Calculated properties

| crystal | space group | system | functional | remark | result |
|---|---|---|---|---|---|
| transition state 2 of the Si(OH)2F-OSi(OH)3 + NH2O⁻ reaction in aqueous solution (Si–O scission, cluster model of SiO2) | - | 3 further explicit waters, etchant at 1 mol/L, associative path; at this point: Si-O breaks | ωB97M-V/SMD//B3LYP-D4 | - | WBI of the Si–O bond to the leaving group 0.21; partial charge on the central Si from IAO population analysis 1.94 e; IAO charge on the leaving O -1.04 e |
| acid hydrolysis of the Si–N bond in the silicon nitride cluster model Si(NH2)2F-NHSiH3 by H3O⁺ in aqueous solution | - | 1 further explicit water, etchant at 1 mol/L, associative path | PBE0-D3(BJ)/SMD//B3LYP-D4 | this method missed its lab check; with so few waters the separated reactants lie too high, so the etchant seems too reactive | Gibbs free energy of the reactant complex relative to the separated reactants at 25 °C -26.0 kJ/mol; Gibbs free energy of the first transition state (Si-O bond formation) relative to the separated reactants at 25 °C -12.6 kJ/mol; ΔG for forming the first intermediate, an adduct, from the separate reactants at 25 °C -33.8 kJ/mol; G_rel of the 2nd TS (2 H transfers, T = 25 °C, zero at isolated reactants) -12.1 kJ/mol; Gibbs energy ΔG of the 2nd intermediate (addition complex) relative to the infinitely separated reactants at 25 °C -94.1 kJ/mol; ΔG‡ of TS3 for Si–O formation with H transfer at 25 °C, measured from the separated reactants -22.7 kJ/mol |
| Co6/Cu(111) | - | lowest heaped or upright form | r²SCAN+rVV10 | - | minimum Co-Co interatomic distance in the cluster 2.16 Å; d_min to surface Cu 2.41 Å; cluster net charge from Bader analysis 0.53 e; total Hirshfeld spin moment of the cluster 12.4 μ_B; cluster adhesion energy referenced to the unrelaxed gas-phase cluster in its supported shape (positive means bound) 9.36 eV |
| O vacancy with added H near the amorphous HfO2/amorphous InGaZnO4 interface | - | 1.0 Å into the amorphous InGaZnO4 from interface 1 | r2SCAN meta-GGA | one site in one model; not checked against measurements | binding energy with respect to atomic H (positive = exothermic binding), q = 0 → 0 1.82 eV |
| isolated B⁰–Zn⁰ atom pair | - | lowest electronic state found, head-on collision, by centre-of-mass energy | scalar-relativistic MP2 | not checked against measurements | distance of closest approach r_0 at E = 1 eV 1.710 Å; distance of closest approach r_0 at E = 3 eV 1.477 Å; distance of closest approach r_0 at E = 10 eV 1.218 Å; distance of closest approach r_0 at E = 30 eV 0.962 Å; distance of closest approach r_0 at E = 100 eV 0.705 Å; distance of closest approach r_0 at E = 300 eV 0.517 Å |
| ordered InAs0.25P0.75 | No. 215 | B-for-P substitution, an ordered alloy | DD-RSH-CAM | - | maximum stable charge state 0.00 e; minimum stable charge q_min -2 e |
| gaseous ZnCl2(PH3) | - | name: dichloro(phosphine)zinc | ωB97X-D3(BJ) | - | centre-to-ligand Zn–Cl distance 2.143 Å; interatomic distance d(Zn-P) 2.497 Å; angle Cl-Zn-Cl 148 deg; minimum bond angle θ(Cl–Zn–P) 102 deg; maximum Cl-Zn-P angle 109 deg |
| [IrCl6]²⁻(aq) | - | octahedral, doublet | ωB97M-V/SMD//B3LYP-D4 with 12 explicit outer waters | - | intrinsic atomic orbital charge summed over the explicit outer waters -0.36 e |